Nb3 Si2 (P4/mbm, #127) by r2SCAN → N(E) within ~0.4 eV of E_F 0.539 states/eV per atom, Voigt–Reuss–Hill shear modulus 117.5 GPa, E_VRH 295.7 GPa, elastic modulus C11 349.1 GPa, elastic modulus C12 158.9 GPa, elastic modulus C13 128.8 GPa
Hf1 N4 Ti2 Zr1 (P4/mmm, #123) by r2SCAN → lattice parameter a 3.130 Å, unit-cell edge length c 8.820 Å
Br5 Cl1 Cs1 In1 Pb1 (P1, #1) by WC (remark: doubtful: it includes the strain energy of another functional's geometry) → excess enthalpy over a mechanical mixture of P312 CsPbInCl₆ and P312 CsPbInBr₆ -0.219 meV per atom
Al4 Sc1 Ti2 (I4/mmm, #139), neutral Hᵢ defect, 28-atom host supercell by LAK → N(E) within ~0.4 eV of E_F 0.716 states/eV per atom